DFT results

Co2O(PO4) (space group C2/c); r2SCAN+U; energy offset ΔE to the next same-spin valence band 0.13 eV
Ba2Ga(OH)7 (space group No. 15); HSE06; calculated band gap 5.85 eV
HfMnCu4 (space group F-43m); r²SCAN; ⟨V_Bader⟩(Hf) 14.2 Å3; ⟨V_Bader⟩(Mn) 13.6 Å3; ⟨V_Bader⟩(Cu) 13.5 Å3
ScTaO4 (space group No. 15); r²SCAN; B0 173 GPa
Sc3TiP4 (space group Cmmm); r²SCAN; perceptual lightness L* 71; redness (a*) -3; yellowness (b*) 1; C* 3
Ta2Co3Au2 (space group R-3m); r²SCAN; real part of the dielectric constant at a wavelength of 633 nm 2.4; dielectric loss factor ε″ at 633 nm wavelength 23
La2YRhAl3Si2 (space group No. 38); r²SCAN; cell volume per atom 21.2 Å^3/atom
KLiTlBi (space group No. 160); r2SCAN+rVV10; electron density-of-states effective mass 0.90 mₑ; effective DOS Nc (T = 300 K) 2.1e+19 per cm³; gap to the next-higher conduction band 1.68 eV; effective mass of holes 0.40 mₑ; effective hole mass for density of states calculations 1.3 mₑ; valence band effective density of states Nv at room temperature 3.9e+19 per cm³